Simulation summary

Crystal & Space group & System & Method & Mean density of states in a window of roughly ±0.2 eV centred on EF [states/eV per atom] \\
\hline
PdNiGeSi & P21 & (001) surface, 16.7 Å film & r²SCAN & 0.385 \\